First-principles data

With LC-ωPBE-D3(BJ)/SMD//B3LYP-D4 with no outer waters, we obtain for the reaction of [In(H₂O)₆]³⁺ with NH₃ in water to yield [In(NH₃)(H₂O)₅]³⁺ and H₂O (remark: the same calculation in ωB97M-V/SMD missed its lab check; the method's mean absolute error on like measurements is 8.8 log units) a log10 of the complex formation constant at 25 °C of 9.6.
Calculations on the formation of [Ru(NH₂OH)(H₂O)₅]²⁺ from [Ru(H₂O)₆]²⁺ and NH₂OH in aqueous solution with release of H₂O (ligand, in any protonation state: hydroxylamine) with DLPNO-CCSD(T)/CBS//B3LYP-D4 plus ωB97M-V/SMD solvation with no outer waters (remark: the same calculation in ωB97M-V/SMD missed its lab check; the method's mean absolute error on like measurements is 9.5 log units) yield a log10 of the complex formation constant at 25 °C of 10.0.